ωB97M-V//r2SCAN+rVV10 with a CCSD(T) cluster correction run on Si(100) 2×1 with both atoms of every dimer bearing one H, etch step (*Si)SiF3 + HCl(g) → *SiH + SiClF3(g) (HCl breaking the last Si-Si back bond; once the site has reacted with 2 HF), 1.18 nm² cell (remark: r2SCAN+rVV10 missed its lab check on barriers; a lower path may exist; other bonds change too) finished: ΔE‡ relative to the adsorbed state = 2.16 eV, saddle-point energy relative to the separated reactants = 1.97 eV, energy barrier of the back reaction from the adsorbed products = 2.34 eV
r2SCAN+rVV10 run on a free-standing (101) film of 8 cation layers cut from polar orthorhombic (Pca21) HfO2, polar axis c, with 2 H2O taken up on each face and 1 × (H⁺ taken off on the positive face and H⁺ added on the negative face) per 36 Å² cell (remark: not checked against measurements) finished: avg. O bond length (O CN = 3, negative polar face) = 2.11 angstrom, mean net atomic charge from Bader analysis for oxygen bonded to 3 cations on the face at the negative end of the polarisation = -1.31 e, d_avg(OH–cation) for 1-coordinate OH at the negative polar surface = 2.07 angstrom, average QTAIM charge of OH with 1 cation neighbor at the surface with negative polarization charge = -0.70 e, mean bond length ⟨d⟩ between OH and its 2 cation neighbours on the face with negative bound charge = 2.19 angstrom, average Bader charge qB of OH bridging 2 cations on the negatively polarised face = -0.70 e